[HSE06 hybrid DFT] HfO2 (Pca21), Si at the Hf position paired with an O interstitial, charge -1, spin 1/2, about C1 symmetry, nucleus: Hf with 8 O at 2.12 to 2.44 Å, 2.26 Å from the atom with the most spin (remark: this charge is never the stable one; the electron may be partly the host's own; the isotropic part lacks core polarization): isotropic ¹⁷⁷Hf hyperfine coupling a = -17.9 MHz, axial ¹⁷⁷Hf hyperfine coupling b (A∥ = a + 2b) = -0.92 MHz